DFT results

Crystal; Symmetry; Method; Remark; Mixing enthalpy with respect to C2 CdHg₂ZnS₄ and C2 CdMg₂ZnS₄ [meV/atom]
Cd₂MgHg₃Zn₂S₈; C2, monoclinic; AM05; doubtful: it includes the strain energy of another functional's geometry; -1.960